Simulation summary

1. clean cobalt (0001) surface, reaction WF4* → WF3* + F* (further dissociation; following WF6 → WF5* + F* and then WF5* → WF4* + F*; the grafted W is bonded to five Co of the surface), 0.84 nm² cell: r2SCAN+rVV10 Bader charge of the reacting Co atom at the transition state 0.23 e, Bader charge of the reacting W atom at the transition state 2.08 e, Bader charge of the reacting F atom at the transition state -0.72 e